Calculations on potassium bismuth hafnium oxide (KBiHf2O6) [P4mm] with DFT-r2SCAN (remark: doubtful) yield a heat of formation of -2.9 eV/atom.